Calculated properties

We ran r2SCAN on the 193Ir Mössbauer spectrum of Sc4IrBi (P21/m) and found that its isomer shift (IS) at the Ir site relative to Ir metal is 2.39 mm/s.
When the 193Ir Mössbauer spectrum of TaIrGe (F-43m) is calculated with r2SCAN, the isomer shift (IS) at the Ir site relative to Ir metal is 1.33 mm/s and the quadrupole splitting ΔEQ of Ir is 0.00 mm/s.
When the 193Ir Mössbauer effect in Y2IrZn (P21/m, #11) is calculated with r2SCAN, the isomer shift (IS) at the Ir site relative to Ir metal is 1.98 mm/s.
We ran r2SCAN on the 193Ir Mössbauer effect in La5Ir2Ag2 (Cmce, #64) and found that its isomer shift (IS) at the Ir site relative to Ir metal is 2.53 mm/s.
When the 193Ir Mössbauer effect in Mg4NiIrIn2 (P-6m2, #187) is calculated with r2SCAN, the isomer shift (IS) at the Ir site relative to Ir metal is 0.22 mm/s.
When the 193Ir Mössbauer effect in Ir2TaSi (Cmcm, #63) is calculated with r2SCAN, the isomer shift (IS) at the Ir site relative to Ir metal is 0.20 mm/s.
When the 193Ir Mössbauer spectrum of Ca3Ir2Ge2 (Pbcm) is calculated with r2SCAN, the isomer shift (IS) at the Ir site relative to Ir metal is 0.66 mm/s.
When the 193Ir Mössbauer spectrum of Ca2IrGe2 (C2/m) is calculated with r2SCAN, the isomer shift (IS) at the Ir site relative to Ir metal is -0.10 mm/s.
We ran r2SCAN on the 193Ir Mössbauer effect in ordered Mg0.5Zn1.5Ir (Cmmm, #65) and found that its isomer shift (IS) at the Ir site relative to Ir metal is -0.84 mm/s.
When the 193Ir Mössbauer effect in CaTiIr (P4/nmm, #129) is calculated with r2SCAN, the isomer shift (IS) at the Ir site relative to Ir metal is 2.86 mm/s.
When the 193Ir Mössbauer effect in Mg2Ir2Ge (Immm, #71) is calculated with r2SCAN, the isomer shift (IS) at the Ir site relative to Ir metal is 0.78 mm/s.
We ran r2SCAN on the 193Ir Mössbauer effect in SrIrZn2 (Cmcm, #63) and found that its isomer shift (IS) at the Ir site relative to Ir metal is 0.89 mm/s.
When the 193Ir Mössbauer effect in Na2CdIrF8 (Cmmm, #65) is calculated with r2SCAN, the isomer shift (IS) at the Ir site relative to Ir metal is -1.62 mm/s.
We ran r2SCAN on the 193Ir Mössbauer effect in Mg6IrAg3 (P21/m, #11) and found that its isomer shift (IS) at the Ir site relative to Ir metal is 0.12 mm/s.
We ran r2SCAN on the 193Ir Mössbauer effect in La2Ir2Cu (C2/c, #15) and found that its isomer shift (IS) at the Ir site relative to Ir metal is 1.79 mm/s.
We ran r2SCAN on the 193Ir Mössbauer spectrum of Y2IrAgC (P4/mmm) and found that its isomer shift (IS) at the Ir site relative to Ir metal is 1.35 mm/s.
When the 193Ir Mössbauer effect in NiPdIrO6 (P-31c, #163) is calculated with r2SCAN, the isomer shift (IS) at the Ir site relative to Ir metal is 0.70 mm/s.
When the 193Ir Mössbauer effect in Y2RhIr (P4/mmm, #123) is calculated with r2SCAN, the isomer shift (IS) at the Ir site relative to Ir metal is 1.53 mm/s.
We ran r2SCAN on the 193Ir Mössbauer effect in CaZrTiIr2 (I-4m2, #119) and found that its isomer shift (IS) at the Ir site relative to Ir metal is 2.82 mm/s.
We ran r2SCAN on the 193Ir Mössbauer effect in La2Ir3Sn (R-3m, #166) and found that its isomer shift (IS) at the Ir site relative to Ir metal is 0.18 mm/s.
When the 193Ir Mössbauer effect in La6Rh2IrTe3 (C2/m, #12) is calculated with r2SCAN+rVV10, the isomer shift (IS) at the Ir site relative to Ir metal is 3.72 mm/s.
We ran r2SCAN on the 193Ir Mössbauer effect in La8Ni2Ir (C2/m, #12) and found that its isomer shift (IS) at the Ir site relative to Ir metal is 3.76 mm/s.
When the 193Ir Mössbauer effect in Sc4IrCu3 (P4/mmm, #123) is calculated with r2SCAN, the isomer shift (IS) at the Ir site relative to Ir metal is 2.24 mm/s.
When the 193Ir Mössbauer effect in CoIrPt2 (R3m, #160) is calculated with r2SCAN, the isomer shift (IS) at the Ir site relative to Ir metal is 0.14 mm/s.
We ran r2SCAN on the 193Ir Mössbauer effect in SrLa2Ir (R3m, #160) and found that its isomer shift (IS) at the Ir site relative to Ir metal is 3.74 mm/s.
When the 193Ir Mössbauer effect in GeIrTe4 (C2/m, #12) is calculated with r2SCAN+rVV10, the isomer shift (IS) at the Ir site relative to Ir metal is -0.67 mm/s.
When the 193Ir Mössbauer effect in IrHCl6 (C2/m, #12) is calculated with r2SCAN+rVV10, the isomer shift (IS) at the Ir site relative to Ir metal is -0.46 mm/s.
When the 193Ir Mössbauer effect in IrSbBr6 (C2, #5) is calculated with r2SCAN+rVV10, the isomer shift (IS) at the Ir site relative to Ir metal is -1.98 mm/s.
When the 193Ir Mössbauer effect in TaNiIrZn (I-4m2, #119) is calculated with r2SCAN, the isomer shift (IS) at the Ir site relative to Ir metal is 0.88 mm/s.
When the 193Ir Mössbauer effect in La5Ir3In2 (I213, #199) is calculated with r2SCAN, the isomer shift (IS) at the Ir site relative to Ir metal is 1.86 mm/s.
We ran r2SCAN on the 193Ir Mössbauer effect in Ti3WIr2 (P4/mmm, #123) and found that its isomer shift (IS) at the Ir site relative to Ir metal is 1.23 mm/s.
When the 193Ir Mössbauer spectrum of YTi2CoIr (I4mm) is calculated with r2SCAN, the isomer shift (IS) at the Ir site relative to Ir metal is 2.90 mm/s.